First-principles data

Within LAK, a neutral Al-site vacancy (VAl) (site 5 of 6) in aluminum(III) oxide (Pm, No. 6) (calculated in a cell of 30 atoms) is found to have a net magnetic moment of the simulation cell (spin only) of 3 μ_B and a maximum site-projected spin moment of 0.663 μ_B.
Zn on the Al site (ZnAl) (site 2 of 2) in defect chalcopyrite HgAl₂S₄ (on 1 of 16 sublattice sites) was studied in r2SCAN, where its net magnetic moment of the simulation cell (spin only) equals 1 μ_B and its maximum site-projected spin moment equals 0.103 μ_B.
Within PBEsol, Sn substituting for Sb (4-fold site) in Ba3Mg2Cu2Sb4 (P-3m1) (1 in 16) (remark: doubtful: the moment doesn't fit the electron count, so bands are partly filled on this k-mesh) is found to have a net magnetic moment of the simulation cell (spin only) of 0.525 μ_B and a maximum site-projected spin moment of 0.095 μ_B.
Within r2SCAN, Sn on the Sb site (SnSb) in SrCaSb (I4/mmm, No. 139) (on 1 of 10 sublattice sites) is found to have a net magnetic moment of the simulation cell (spin only) of 1 μ_B and a maximum site-projected spin moment of 0.029 μ_B.